DFT results

Task: estimate the BLYP result for a Ti_La center in hexagonal La2O3 (on 1 of 18 sublattice sites).
Answer: substitution energy E_sub 2.04 eV